DFT results

Crystal & Symmetry & System & Functional & Remark & Result \\
\hline
gaseous B(iPr)Cl2⁺ & - & doublet, cation of: dichloro(isopropyl)borane & ωB97X-D3(BJ) & - & energy of zero-point vibrations 2.671 eV \\
hexagonal Al$_{3}$Y & P6$_{3}$/mmc & Y vacancy (V$_\text{Y}$) & RPBE + transition-state theory with r2SCAN vibrations & the same calculation in r2SCAN missed its lab check on diffusion in compounds; a lower path may exist; an unusually large prefactor, for which the harmonic approximation is untested & lg D of the migrating defect in the [001] direction (c axis), D in cm² s⁻¹, 300 °C -27.1 \\
first intermediate in the cleavage of the B–O bond of the B$_{2}$O$_{3}$ cluster model B(OH)$_{2}$-OB(OH)$_{2}$ by HF in aqueous solution & - & 3 further explicit waters, etchant at 1 mol/L, associative path; at this point: adduct & B3LYP-D4/C-PCM & - & r(B–O_leaving) 1.449 angstrom; boron–fluorine distance in the new bond 1.454 angstrom; entering group–reaction centre–leaving group bond angle 111 deg \\
decomposition of adsorbed Ni(CO)$_{4}$ to adsorbed Ni(CO)$_{3}$ and adsorbed CO on Al/Ni-terminated NiAl(110) & - & - & harmonic transition-state theory on RPBE//rev-vdW-DF2 & - & log10(k$_{rev}$/s⁻¹) at 300 °C, per site at unit coverages -2.7; log10 of the reaction probability per gas-surface collision at 300 °C -12.8 \\
gas-phase formation of MoO$_{2}$(NH$_{2}$NH)Br and HBr from MoO$_{2}$Br$_{2}$ and N$_{2}$H$_{4}$ by protonolysis & - & - & ωB97M-V//ωB97X-D3(BJ) & this method missed its lab check on activation energies & enthalpy of the singlet transition state for step 2 of 2 relative to the separated reactants at 298 K -0.2 kJ mol⁻¹ \\
free pair of neutral rhenium and gold atoms & - & lowest electronic state found, relative to the separate atoms & scalar-relativistic Hartree-Fock & not checked against measurements & interatomic potential at 0.45 Å 7787.4 eV; interatomic potential at 0.5 Å 5441.6 eV; interatomic potential at 0.6 Å 2777.1 eV; interatomic potential at 0.7 Å 1534.5 eV; interatomic potential at 0.8 Å 885.6 eV; interatomic potential at 0.9 Å 527.0 eV \\
bond scission in adsorbed N$_{2}$H$_{4}$ to give 2 NH$_{2}$* on Ir(111) & - & - & optB88-vdW//rev-vdW-DF2 & not checked against measurements & reaction energy E$_{rxn}$, non-interacting separate adsorbates -1.18 eV \\
clean (0001) facet of Ru & - & tetrakis(dimethylamido)hafnium adsorbed on a full inhibitor layer of iodoethane (bound by EtI → C2H4* + I* + ½ H2; 2.5 per nm²), 1.57 nm² cell & transition-state theory on r2SCAN+rVV10 & not checked against measurements; with estimated vibrations & Arrhenius parameter E$_{a}$ of molecular desorption at 250 °C 0.89 eV; base-10 logarithm of the Arrhenius A factor for non-dissociative desorption in s⁻¹ at 250 °C 19.1; log10 k$_{des}$ (k$_{des}$ in s⁻¹) for desorption of the intact molecule at 150 °C 8.4; log10 k$_{des}$ (k$_{des}$ in s⁻¹) for desorption of the intact molecule at 250 °C 10.5; log10 k$_{des}$ (k$_{des}$ in s⁻¹) for desorption of the intact molecule at 350 °C 11.8 \\
bulk InP (F-43m) in which Ge substitutes for 6.25% of the P (N_Ge = 1.2×10²¹ cm⁻³) & - & periodic array of neutral dopants, at the undoped r2SCAN+rVV10 lattice, no spin-orbit coupling & TASK on r2SCAN geometries & not checked against measurements & energy of the VBM above the Fermi level for the undoped host at the same hole concentration, assuming rigid bands 0.286 eV; N(E$_{F}$) of the undoped host with rigid bands at the same hole concentration 6.8e+21 per eV per cm³ \\
the gas-phase dissociative ionization e⁻ + MeCpH → MeCp + H⁺ + 2 e⁻ & - & parent molecule: 1-methylcyclopentadiene & r2SCAN-D4//ωB97X-D3(BJ) & - & reaction threshold energy from thermochemistry at 0 K 16.80 eV \\
alpha-quartz SiO2 & P3221 & Al on Si's site next to interstitial Cu, charge -1, spin 1/2, about C2 symmetry, nucleus: Cu with 2 O at 2.07 Å and 1 Si at 2.30 Å, part of the defect and with the most spin & HSE06 & transition-metal guests' couplings missed their lab check; this charge is never the stable one; the orbital term is left out, and may be large & anisotropic part (A∥ − A$_{iso}$)/2 of the ⁶³Cu hyperfine interaction 42.1 MHz \\
cubic In$_{4}$AsP$_{3}$ & P$\bar{4}$3m & substitutional Se on the P site (Se$_\text{P}$), an ordered alloy & r2SCAN+rVV10 & - & Bader charge of the Se atom in charge state +1 -0.86 e \\